Simulation summary

Compound  Space group  Theory  Remark  Energy of formation [eV per atom]  lab value
Be1 Cd2 S3  No. 156  AM05  doubtful: it includes the strain energy of another functional's geometry  -0.59  -
CdCu2ZnO4  P-42m  MS-B86bl  -  -0.66  -
Cu4 Nb1 Zn1  No. 216  vdW-DF-cx  -  0.10  -
Al1 As3 In5 N3  No. 156  SCAN  doubtful: it includes the strain energy of another functional's geometry  -0.06  -
Ag2 S1 Sn1 Te2  No. 36  r2SCAN meta-GGA  -  -0.20  -
Co2 Nb1 Ti1  No. 225  SevenNet-0 (machine-learned potential)  -  -0.21  -
Cs1 K1 Li2 S4 Sn2  No. 8  MACE-MPA-0 (machine-learned potential)  -  -0.96  -
CaMgSi3  Pmn21  TM  -  -0.09  -
Hg1 K1 Na1 Te1  No. 216  PET-OMat-S (machine-learned potential)  -  -0.70  -
β-CdAg2I4  No. 121  r2SCAN meta-GGA  -  -0.62  -
Mo2 Rh1  No. 227  rev-vdW-DF2  -  0.22  -
GeSiO4  P2221  r2SCAN meta-GGA  -  -2.40  -
F5 Ga1 Li2  No. 123  r2SCAN meta-GGA  -  -2.72  -
Pb3ZnS3Se  P3m1  DFT-LDA  -  -0.45  -
Li3 Zn1  No. 225  WC  -  -0.08  -
Ga1 S1 Sb1 Se2  No. 160  optB88-vdW  -  -0.45  -
Bi1 Na2 Rb1  No. 225  DFT-LDA  -  -0.43  -
Ag1 Al2 Ni1  No. 225  DFT-LDA  -  -0.31  -
Al3 Hf4  No. 191  HSE06 hybrid DFT  -  -0.44  -
Ga3 N2 P1  No. 119  DFT (PBEsol)  -  -0.33  -
I2 Na1 O6 Rb1  No. 6  DFT-LDA  -  -0.91  -
Cu2 S1 Te2 Zr1  No. 12  r2SCAN meta-GGA  -  -0.77  -
AlB2-type MnB2  -  r2SCAN meta-GGA  -  -0.35  formation enthalpy -94.14 kJ/mol (298 K)
Co1 Ga2 La1 Zn1  No. 119  DFT (PBEsol)  -  -0.38  -
C6 Ge5 Pb3  No. 8  MS-PBEl  doubtful: it includes the strain energy of another functional's geometry  0.71  -
Zr3As4  I-43d  PET-OMAD-S (machine-learned potential)  -  -0.99  -
Cu1 Mg4 Sc4 Zn1  No. 65  PET-MAD-S 1.6 (machine-learned potential)  -  -0.17  -
Cs2PbBrCl2I  Imm2  PET-OMAD-S (machine-learned potential)  -  -1.55  -
CaZnAuAl  Cmc21  rev-vdW-DF2  doubtful: it includes the strain energy of another functional's geometry  -0.54  -
K1 Na1 Sb2 Zn2  No. 164  HSE06 hybrid DFT  doubtful: it includes the strain energy of another functional's geometry  -0.44  -
SrHfO3  R-3c  HSE06 hybrid DFT  -  -3.55  SrHfO3 (Pnma): formation enthalpy -426.26 kcal/mol, or -3.6969 eV/atom (298 K)
C1 N1 Ta2 Ti2  No. 156  HSE06 hybrid DFT  -  -1.00  -